Calculated properties

According to hybrid DFT (HSE06), YTa2NbO6 in Cm has a calculated band gap of 0.63 eV. At the r2SCAN+rVV10 level, CsNbTe2 in P63/mmc shows a calculated band gap of 0.30 eV. According to DD-r2SCANH with spin-orbit coupling, LiGaTi2O6 in Cm has a calculated band gap of 5.15 eV. At the hybrid DFT (HSE06) level, Mg5ZrTa2N8 in P1 shows a calculated band gap of 2.34 eV. According to HSEsol, GdAu3O6 in C2/c has a calculated band gap of 3.01 eV. At the G0W0 with spin-orbit coupling level, ZnBeS2 in R3m shows a calculated band gap of 4.43 eV. According to hybrid DFT (HSE06), CuHgZnGaTe4 in I-4 has a calculated band gap of 1.16 eV. According to hybrid DFT (HSE06), Os7Ga12Al12 in Pm-3 has a calculated band gap of 0.45 eV. According to hybrid DFT (HSE06), Be2NOF5 in P3 has a calculated band gap of 4.35 eV. At the r2SCAN+U level, K2NiF5 in Pnma shows a calculated band gap of 1.71 eV. At the hybrid DFT (HSE06) level, Li2Te in P63/mmc shows a calculated band gap of 2.79 eV. According to hybrid DFT (HSE06), Al4V2O11 in P321 has a calculated band gap of 4.60 eV.